First-principles data

Crystal; Symmetry; System; Theory; Remark; Result
SiO2 on Si0.75Ge0.25(110) strained to Si; -; Si dangling bond (backed by three Si, a centre of the Pb family) near the interface, 0.9 Å into the Si0.75Ge0.25 from interface 1, total charge 0, reaction: Si• + H2 → Si-H + H; HISS; "one path at one site in one model; the released atom ends up bonded, not free; the same calculation in HSE06 missed its lab check"; "apparent activation energy relative to the separated neutral dangling bond and gas-phase H2 1.35 eV; reaction energy ΔE_r with non-interacting reactants and non-interacting products 1.03 eV"
BN; F-43m, no. 216; Sb_B, 1 × 10²⁰ neutral defects per cubic centimeter; HSE06 (partly with r2SCAN force constants) + T-matrix and Boltzmann transport; "the same calculation in r2SCAN missed its lab check; from a small supercell, whose images affect the defect strongly"; "average phonon-defect relaxation rate 1/τ at 3 THz, mass mismatch only 2.6 ns⁻¹; average phonon-defect relaxation rate 1/τ at 4 THz, mass mismatch only 13 ns⁻¹; average phonon-defect relaxation rate 1/τ at 6 THz, mass mismatch only 560 ns⁻¹; average phonon-defect relaxation rate 1/τ at 8 THz, mass mismatch only 280 ns⁻¹; average phonon-defect relaxation rate 1/τ at 12 THz, mass mismatch only 69 ns⁻¹; average phonon-defect relaxation rate 1/τ at 16 THz, mass mismatch only 58 ns⁻¹"
B-Ta2O5; -; As_O, site 8f (2 × Ta, mean bond length 1.92 Å); r2SCAN with HSE06 band edges; "a further charge may be stable; this method missed its lab check"; "most positive thermodynamically stable charge state 5 e; minimum stable charge q_min -1 e"
substitutional Li on the Zn site at the 180° domain wall lying in the (21-30) plane of wurtzite ZnO; -; an IDB* broken by a kink at every 2.5 cells, which steps forward by shifting these kinks along, carrying one defect of charge -1 on every 89 Å² of wall; r2SCAN+rVV10; "not checked against measurements; uncorrected for its images' field, which can attract the wall"; "energy barrier for the domain wall to step through the defect in the easier direction 0.455 eV; E_a for the wall step through the defect, harder direction 0.455 eV; overall barrier to wall passage through the defect, lower-barrier direction 0.549 eV; maximum cumulative energy rise as the domain wall passes the defect, harder direction 0.577 eV"
mono-F-terminated Si(100)-(2×1) (one F bonded to each dimer atom); -; "etch step (*Si)2GeF2 + F2(g) → (*Si)GeF3 + *SiF (F2 breaking the Ge-Si back bond; once the site has reacted with 1 F2; Ge in place of the reacting Si atom), A = 1.18 nm² per surface cell"; rev-vdW-DF2//r2SCAN+rVV10; "not checked against measurements; a ligand bridges two atoms, which the equation doesn't show; other bonds change too"; energy of the product relative to the separated reactants -5.60 eV
gaseous Ir(O)H2⁻; -; singlet, anion of: dihydridooxoiridium; ωB97X-D3(BJ); -; ZPVE 0.449 eV
Pd2Si; P-62m, no. 189; oxygen atoms inserted at random interstitial positions, c = 5.8/100 per lattice site; r2SCAN on PBEsol geometries; "many defects may have changed form on relaxing; a cell changed shape, which a film might not allow"; "rough proportion of the projected density of states (PDOS) at the Fermi energy due to silicon 12 %; rough proportion of the projected density of states (PDOS) at the Fermi energy due to palladium 83 %; rough proportion of the projected density of states (PDOS) at the Fermi energy due to oxygen 5 %"
Si at the Rh(111)/TaN(0001) coincidence interface with Ta-terminated WC-type TaN; -; areal solute density 1/1.00 nm⁻², commensurate 16:13 surface cells, θ = 13.9°, ε(TaN) = 1.5%, 1.5%; RPBE; "not checked against measurements; an idealized interface, with no sites tried inside the TaN"; minimum segregation energy over all sites, relative to a substitutional site in bulk Rh (negative if bound) -0.02 eV